DFT results

| crystal | space group | case | theory | remark | result |
|---|---|---|---|---|---|
| MgHg2S2Se | #156 | - | GGA-PBE | - | volume 27 Å^3/atom |
| CdSnPSb (11-20) | #160 | 8.7 Å thick layer | PBE+D3 | - | electron affinity 4.4 eV |
| stannic oxide (0001) | #154 | 8.3 Å thick layer | MS2 | doubtful: it includes the strain energy of another functional's geometry | γ_surf 0.5 J m⁻² |
| wurtzite BP | P63mc | (10-10) surface, 11.0 Å film | GGA-PBEsol | - | E_vac − E_VBM 5.0 eV |
| CsBaI3 | #62 | - | r²SCAN | - | calculated minimum direct band gap 4.183 eV |
| cadmium titanium oxide | #74 | V_Cd^{0} center, 40-atom supercell | GGA-PBE | doubtful: the moment doesn't fit the electron count, so bands are partly filled on this k-mesh | net magnetic moment of the simulation cell (spin only) 1.859 Bohr magnetons; highest spin moment of any atom 0.135 Bohr magnetons |
| TaVP2 | Imm2 | - | GGA-PBE | - | a 3.236 Å; b 3.295 Å; cell length c 11.06 Å; crystallographic density Dx 8.278 g/cm^3; mean NN distance 2.448 Å; shortest interatomic distance 2.409 Å |
| K4Mg4Sb3As | I4mm | - | HSE | doubtful: it includes the strain energy of another functional's geometry | mixing energy relative to KMgAs and KMgSb in the P4/nmm structure 6.951 meV/atom |
| In4Ga2Se5S | Cm | sheet, 1 layer | r2SCAN+D4 | doubtful | electron affinity 4.2 eV |
| Cs4SnTe4 | P-43m | - | GGA-PBEsol | - | E_f -0.8 eV/atom |
| Fe3CoNi2 | C2/m | (010) surface, 5.4 Å film | MEAM (force field) | - | γ_surf 2.1 J m⁻² |
| ordered MoS0.25Se1.75 | #156 | V_Mo^{0} center (site 4 of 4), 36-atom supercell, referenced to the pure elements | MACE-MPA-0+D3(BJ) (machine-learned potential) | - | formation energy 4.3 eV |